{"compound": "zinc tungsten oxide", "space_group": "P2_1/c", "system": "(010) face, 11.7 Å film", "method": "r2SCAN+SOC", "CBM depth below vacuum [eV]": 5.01}
{"compound": "NiSiSe", "space_group": "Pca2_1", "system": "(100) face, 8.5 Å film", "method": "r2SCAN+rVV10", "CBM depth below vacuum [eV]": 4.74}
{"compound": "Al2Ge2O7", "space_group": "C2/c", "system": "(001) surface, 9.1 Å film", "method": "PBEsol", "CBM depth below vacuum [eV]": 4.70}
{"compound": "YInSnBr6", "space_group": "P312", "system": "(11-20) face, 11.1 Å film", "method": "r2SCAN", "CBM depth below vacuum [eV]": 3.12}
{"compound": "PdSeS", "space_group": "P3m1", "system": "ultrathin sheet, 1 layer", "method": "r2SCAN+D3(BJ)", "remark": "doubtful", "CBM depth below vacuum [eV]": 4.67}
{"compound": "Mn3ReO6", "space_group": "P2_1/c", "system": "(010) face, 5.2 Å film", "method": "HSEsol", "remark": "not the ground state; doubtful: this k-mesh is coarse for a metal", "CBM depth below vacuum [eV]": 4.16}
{"compound": "thallium(I) astatide", "space_group": "Fm-3m", "system": "(001) face, 10.5 Å film", "method": "HLE17", "CBM depth below vacuum [eV]": 3.35}
{"compound": "MgBeCd2Te4", "space_group": "Cm", "system": "(010) face, 8.8 Å film", "method": "r2SCAN", "CBM depth below vacuum [eV]": 3.33}
{"compound": "NaTl2CrCl6", "space_group": "P-3m1", "system": "(10-10) face, 11.9 Å film", "method": "r2SCAN", "CBM depth below vacuum [eV]": 4.07}
{"compound": "ordered Hg0.5Zn0.5Se0.25Te0.75", "space_group": "P3m1", "system": "(11-20) face, 4.4 Å film", "method": "WC", "CBM depth below vacuum [eV]": 3.35}
{"compound": "platinum(IV) selenide", "space_group": "R-3m", "system": "ultrathin sheet, 5 layers", "method": "r2SCAN+rVV10", "CBM depth below vacuum [eV]": 4.78}
{"compound": "ordered GeS0.5Se0.25Te0.25", "space_group": "R3m", "system": "(11-20) face, 5.9 Å film", "method": "r2SCAN", "CBM depth below vacuum [eV]": 4.24}
{"compound": "tin(II) sulfide", "space_group": "Cmc2_1", "system": "ultrathin sheet, 1 layer", "method": "OFR2", "CBM depth below vacuum [eV]": 3.06, "measured": "SnS (Pnma): electron affinity = 3.65 eV (single crystal, 300 K, XPS and IPES)"}
{"compound": "Ca2VO4", "space_group": "Pbam", "system": "(010) face, 9.2 Å film", "method": "HSE06", "CBM depth below vacuum [eV]": 1.05}
{"compound": "CaPS3", "system": "ultrathin sheet", "method": "r2SCAN+D3(BJ)-ATM", "CBM depth below vacuum [eV]": 3.91}
{"compound": "C2S", "space_group": "C2/c", "system": "(001) face, 8.9 Å film", "method": "r2SCAN+D3(BJ)", "CBM depth below vacuum [eV]": 2.15}